Simulation summary

At the DFT (LDA) level, an indium atom occupying a tin lattice site (InSn) in SnMoSe4 [P-6m2] (1 in 4) (remark: doubtful: it includes the strain energy of another functional's geometry) shows a substitution energy of -0.4 eV.
According to PW91, a sheet of chromium trichloride has an ionization potential (IP) of 6.8 eV.
According to MACE-MPA-0 (machine-learned potential), ScCu2InO4 [P-3m1] has a C44 of 15.23 GPa.
At the MACE-MPA-0 (machine-learned potential) level, the (100) face of LaMnFeGe2 [I-4m2] (8.2 Å film) shows a surface energy per unit area of 1.2 J m⁻².